DFT results

With MACE-MPA-0 (machine-learned potential), we obtain for SnHgCu₂S₂Te₂ (No. 42) a shear modulus (Hill average) of 14.54 GPa, a Young's modulus (Hill average) of 39.42 GPa, a highest zone-centre vibration of the computed cell of 258.3 cm⁻¹, a Poisson's ratio (Hill average) of 0.356, a longitudinal speed of sound in a polycrystal of 3.287 km/s and a transverse speed of sound in a polycrystal of 1.555 km/s.
Calculations on AuLaS₂ (No. 51) with MACE-MPA-0 (machine-learned potential) yield a shear modulus (Hill average) of 24.57 GPa, a Young's modulus (Hill average) of 63.19 GPa, a Poisson's ratio (Hill average) of 0.286, a longitudinal speed of sound in a polycrystal of 3.522 km/s, a transverse speed of sound in a polycrystal of 1.929 km/s and an elastic Debye temperature of 218.6 K.
Calculations on Zn₂HgMgSe₄ (No. 156) with PET-OMat-S (machine-learned potential) yield a shear modulus (Hill average) of 19.04 GPa, a Young's modulus (Hill average) of 50.44 GPa, an elastic constant C11 of 72.27 GPa, an elastic constant C12 of 35.58 GPa, an elastic constant C13 of 31.49 GPa and an elastic constant C33 of 91.21 GPa.
Calculations on HgSb₂Se₂Cl₂ (No. 12) with PBEsol yield a shear modulus (Hill average) of 8.33 GPa, a Young's modulus (Hill average) of 21.89 GPa, a Poisson's ratio (Hill average) of 0.314, a longitudinal speed of sound in a polycrystal of 2.292 km/s and a transverse speed of sound in a polycrystal of 1.194 km/s.
With PBEsol, we obtain for Zn2STe (P3m1) a shear modulus (Hill average) of 26.88 GPa, a Young's modulus (Hill average) of 70.18 GPa, an elastic constant C11 of 97.06 GPa, an elastic constant C12 of 42.97 GPa and an elastic constant C13 of 34.87 GPa.
Calculations on Pt₈MoCr (No. 83) with PET-OMat-S (machine-learned potential) yield a shear modulus (Hill average) of 92.62 GPa, a Young's modulus (Hill average) of 244.3 GPa, an elastic constant C11 of 336.6 GPa, an elastic constant C12 of 157.3 GPa, an elastic constant C13 of 181.3 GPa and an elastic constant C33 of 307.9 GPa.
Calculations on NbIrZn (P-62m) with PET-OMat-S (machine-learned potential) yield a shear modulus (Hill average) of 73.22 GPa, a Young's modulus (Hill average) of 195.0 GPa, an elastic constant C11 of 320.3 GPa, an elastic constant C12 of 161.8 GPa, an elastic constant C13 of 121.6 GPa and an elastic constant C33 of 294.8 GPa.
With PET-OMat-S (machine-learned potential), we obtain for LaNiGe₂Sn (No. 107) a shear modulus (Hill average) of 26.68 GPa, a Young's modulus (Hill average) of 71.93 GPa, an elastic constant C11 of 111.5 GPa, an elastic constant C12 of 73.04 GPa, an elastic constant C13 of 56.08 GPa and an elastic constant C33 of 117.8 GPa.
Calculations on BaCaAs2 (P-6m2) with PBEsol yield a shear modulus (Hill average) of 23.98 GPa, a Young's modulus (Hill average) of 60.70 GPa, an elastic constant C11 of 72.97 GPa, an elastic constant C12 of 34.44 GPa, an elastic constant C13 of 25.08 GPa and an elastic constant C33 of 74.03 GPa.
With MACE-MPA-0 (machine-learned potential), we obtain for AgMgSr₄ (No. 123) a shear modulus (Hill average) of 10.26 GPa, a Young's modulus (Hill average) of 25.77 GPa, an elastic constant C11 of 34.24 GPa, an elastic constant C12 of 6.38 GPa, an elastic constant C13 of 12.59 GPa and an elastic constant C33 of 26.54 GPa.
With PET-OMat-S (machine-learned potential), we obtain for SnMn₂Te₄ (No. 65) (remark: not the ground state) a shear modulus (Hill average) of 19.84 GPa, a Young's modulus (Hill average) of 50.62 GPa, a Poisson's ratio (Hill average) of 0.276, a longitudinal speed of sound in a polycrystal of 3.185 km/s, a transverse speed of sound in a polycrystal of 1.772 km/s and an elastic Debye temperature of 194.1 K.
Calculations on GaInCuAuSe₄ (No. 82) with PET-OMat-S (machine-learned potential) yield a shear modulus (Hill average) of 19.51 GPa, a Young's modulus (Hill average) of 52.38 GPa, an elastic constant C11 of 72.38 GPa, an elastic constant C12 of 48.21 GPa, an elastic constant C13 of 47.03 GPa and an elastic constant C33 of 69.89 GPa.
With r2SCAN, we obtain for α-AlF3 (R-3c) a shear modulus (Hill average) of 70.38 GPa, a Young's modulus (Hill average) of 140.1 GPa, an elastic constant C11 of 121.5 GPa, an elastic constant C12 of -45.04 GPa, an elastic constant C13 of 35.93 GPa and an elastic constant C33 of 193.0 GPa.
With PET-OMAD-S (machine-learned potential), we obtain for Al₂Cd₂CaSe₆ (No. 1) a shear modulus (Hill average) of 11.59 GPa, a Young's modulus (Hill average) of 30.96 GPa, a Poisson's ratio (Hill average) of 0.336, a longitudinal speed of sound in a polycrystal of 3.312 km/s, a transverse speed of sound in a polycrystal of 1.647 km/s and an elastic Debye temperature of 181.2 K.
With PBEsol, we obtain for Ba4Si2SeS7 (P1) a shear modulus (Hill average) of 17.52 GPa, a Young's modulus (Hill average) of 44.37 GPa, a highest zone-centre vibration of the computed cell of 529.2 cm⁻¹, an energy of mixing from Ba2SiSe4 and Ba2SiS4 in the P21/m structure of 7.004 meV/atom, a Poisson's ratio (Hill average) of 0.267 and a longitudinal speed of sound in a polycrystal of 3.668 km/s.
Calculations on Hg₂ZnSeTe₂ (No. 156) with PET-OMat-S (machine-learned potential) yield a shear modulus (Hill average) of 14.56 GPa, a Young's modulus (Hill average) of 38.77 GPa, an elastic constant C11 of 61.09 GPa, an elastic constant C12 of 27.85 GPa, an elastic constant C13 of 24.66 GPa and an elastic constant C33 of 68.31 GPa.